{"formula": "Pt4NiCu11", "sg": "Fmmm", "case": "neutral Pt-on-Cu antisite (Pt_Cu) (site 5 of 5), 32-atom cell", "xc": "PBEsol", "DOS within ~0.4 eV of E_F [states/eV per atom]": 0.722}
{"formula": "MgHf4Zr5", "sg": "P4/mmm", "xc": "PBEsol", "formation energy per atom [eV per atom]": 0.0}
{"formula": "Sr4Ca3Zn2", "sg": "C2/m", "case": "(010) facet, 8.5 Å film", "xc": "r2SCAN", "surface energy [J m-2]": 0.5}
{"formula": "YAgCu", "sg": "I4mm", "xc": "PET-OMAD-S (machine-learned potential)", "incompressibility [GPa]": 86}
{"formula": "SnTeS4", "sg": "C2/m", "case": "sheet, 5 layers", "xc": "MACE-MPA-0+D3(BJ) (machine-learned potential)", "cleavage energy E_cl [J m-2]": 0.3}
{"formula": "Cs2TaI6", "sg": "Fm-3m", "xc": "r2SCAN", "lattice parameter a [Å]": 11.65, "crystallographic density D_x [g/cm^3]": 5.070, "average nearest-neighbor distance ⟨d_NN⟩ [Å]": 3.091, "minimum nearest-neighbour distance [Å]": 2.796}
{"formula": "AlInV2O8", "sg": "C2/m", "xc": "r2SCAN", "calculated band-gap energy [eV]": 3.5}
{"formula": "Ca5MgS6", "sg": "C2/m", "xc": "GW (G0W0 from r2SCAN)", "calculated minimum vertical band gap [eV]": 5.029}
{"formula": "FeNb2O6", "sg": "C2/m", "case": "(001) facet, 11.9 Å film", "xc": "HSE06", "net magnetic moment μ [Bohr magnetons per atom]": 0.4}
{"formula": "RbNbS3", "sg": "Cm", "xc": "DD-r2SCANH", "calculated maximum bandgap in the neighbourhood of the Fermi energy [eV]": 1.729, "calculated E_gap (HOMO-LUMO) [eV]": 1.729}
{"formula": "Ta2AgAl3", "sg": "P63/mmc", "case": "(10-10) facet, 9.0 Å film", "xc": "SOGGA", "remark": "doubtful: it includes the strain energy of another functional's geometry", "surface energy [J m-2]": 2.3}
{"formula": "Pd7SnSb2", "sg": "Fmmm", "case": "Cd substituting for Sb (Cd_Sb), 1 in 6", "xc": "r2SCAN", "DOS within ~0.4 eV of E_F [states/eV per atom]": 0.323}
{"formula": "EuAl2Ge2", "sg": "P-3m1", "case": "(11-20) surface, 8.4 Å film", "xc": "HSE12", "net magnetic moment μ [Bohr magnetons per atom]": 1.4}
{"formula": "BiGaSe3", "sg": "P21/m", "case": "(010) surface, 3.9 Å film", "xc": "LDA", "electron affinity χ [eV]": 3.9}
{"formula": "Na2CrF4", "sg": "P21/c", "case": "(010) facet, 14.0 Å film", "xc": "PBEsol", "electron affinity χ [eV]": 1.5}
{"formula": "hcp Co", "sg": "P63/mmc", "case": "substitutional Li (Li_Co), 1 in 36", "xc": "PBEsol+DMFT", "highest long-lived on-site d-electron moment in the paramagnetic (PM) phase [μ_B]": 0.733, "instantaneous d-shell moment (maximum over sites) [μ_B]": 1.605}